DFT results

compound; symmetry; system; measured; functional; result
SrSnSO6; P312, no. 149; -; -; PBE0-1/3; lowest zone-center optical phonon frequency (negative if imaginary) 132.7 cm^-1
WPt2; Immm; at 12 GPa; -; DFT-PBEsol; lowest zone-center optical phonon frequency (negative if imaginary) 120.6 cm^-1
PtN2O2; R-3m, no. 166; at 1 GPa; -; DFT (LDA); lowest zone-center optical phonon frequency (negative if imaginary) 77.19 cm^-1
CdInNO; Pmc21, no. 26; -; -; DFT-r2SCAN; lowest zone-center optical phonon frequency (negative if imaginary) 60.58 cm^-1
TaAs; I41md, no. 109; +4.5% shear strain between [001] and [110]; -; MACE-MPA-0 (machine-learned potential); lowest zone-center optical phonon frequency (negative if imaginary) 108.8 cm^-1
KAlTe2; C2, no. 5; -; -; DFT-r2SCAN; "lowest zone-center optical phonon frequency (negative if imaginary) 29.02 cm^-1; average high-frequency dielectric constant 3.863; zero-frequency electronic refractive index (directional average) 1.966"
MgV2O6; C2/m, no. 12; -1.6% biaxial strain in the (010) plane; -; DFT-r2SCAN; lowest zone-center optical phonon frequency (negative if imaginary) 114.5 cm^-1
CoPt3; C2/m; +3.6% biaxial strain in the (001) plane; -; DFT-r2SCAN; lowest zone-center optical phonon frequency (negative if imaginary) 74.33 cm^-1
Sc3Se2O2; C2/m; -; -; DFT-r2SCAN; lowest zone-center optical phonon frequency (negative if imaginary) 95.55 cm^-1
CaLaPdZn2; Imm2, no. 44; -1.2% biaxial strain in the (100) plane; -; SevenNet-l3i5 (machine-learned potential); lowest zone-center optical phonon frequency (negative if imaginary) 68.26 cm^-1
Nb4VCrC2N4; Cm; +3% biaxial strain in the (100) plane, other dimensions held; -; DFT-PBEsol; lowest zone-center optical phonon frequency (negative if imaginary) 156.2 cm^-1
MgScRhSn; F-43m, no. 216; -; -; DFT-PBEsol; lowest zone-center optical phonon frequency (negative if imaginary) 62.41 cm^-1
Sc3Pd2Au; P4/mmm; -; -; DFT-PBEsol; "lowest zone-center optical phonon frequency (negative if imaginary) 60.12 cm^-1; phonon resistivity ρ_ph perpendicular to c at room temperature 19.43 uOhm cm; ρ_c (phonon-limited, 300 K) 27.36 uOhm cm; dimensionless electron–phonon coupling λ_el-ph 0.581; electron mean free path λ (300 K) 4.379 nm"
Sr3ZnO; Pm-3m, no. 221; -; -; DFT-r2SCAN; lowest zone-center optical phonon frequency (negative if imaginary) 73.49 cm^-1
ordered Ga0.2Al0.8As; I-4m2, no. 119; -; -; DFT-r2SCAN; "lowest zone-center optical phonon frequency (negative if imaginary) 70.11 cm^-1; isotropic average of the lattice thermal conductivity tensor at room temperature 47.44 W/(m·K); basal-plane (⊥ c) lattice thermal conductivity at room temperature 55.14 W/(m·K); isotropic average of the lattice thermal conductivity tensor at room temperature in the absence of isotopic disorder 47.87 W/(m·K)"
thortveitite-type Y2Si2O7; -; -1% biaxial strain in the (001) plane; unstrained Y2Si2O7 (phase not stated): refractive index = 1.738 (at 589 nm, middle principal value); DFT-PBEsol; "lowest zone-center optical phonon frequency (negative if imaginary) 112.6 cm^-1; average high-frequency dielectric constant 3.285; zero-frequency electronic refractive index (directional average) 1.812"